Task: estimate the r2SCAN+rVV10 shifted to the HSE06 gap result for monoclinic Br2NbSe2 (C2/m, no. 12).
Answer: theoretical onset above band gap 0.10 eV, onset of direct absorption at 10 per μm 3.21 eV, direct absorption at 589 nm 2.0 per μm and efficiency of an ideal solar cell 0.5 μm thick by direct absorption 20.5 %